formula, symmetry, method, remark, E_form [eV per atom], experimental value
ZnMnS2, "P4/mmm, #123", r2SCAN, doubtful: it includes the strain energy of another functional's geometry, -0.79, -
LaYGa2O6, I-42m, MACE-MPA-0 (machine-learned potential), -, -2.79, -
MnRe3Ni8In4, Pm-3m, PBE, -, 0.18, -
Ge2SbGaTe5, P3m1, r2SCAN+rVV10, -, -0.10, -
ordered Ta0.25Nb0.75N, "C2, #5", AM05, -, -1.44, -
ordered LiTa0.5Nb0.5O3, "C2, #5", LAK, doubtful: it includes the strain energy of another functional's geometry, -2.83, -
Sn3S2Se4, "P3m1, #156", PBE+D3(BJ), -, -0.42, -
Sc2GaBAl4N8, I-4m2, LDA, doubtful: it includes the strain energy of another functional's geometry, -1.43, -
tungsten ditelluride (WTe2), "R3m, #160", PET-MAD-S 1.6 (machine-learned potential), doubtful: it includes the strain energy of another functional's geometry, -0.07, "WTe2 (Pmn21): formation enthalpy -38 kJ/mol (single crystal, 298.15 K, fluorine combustion calorimetry)"
SnSi2Ge3, "P3m1, #156", r2SCAN, doubtful: it includes the strain energy of another functional's geometry, 0.08, -
Nb5TaN6, "P-6m2, #187", PET-OMat-S (machine-learned potential), -, -1.16, -
ordered Mg2Ge0.5Si0.5O4, "Ima2, #46", LDA, doubtful: it includes the strain energy of another functional's geometry, -2.76, -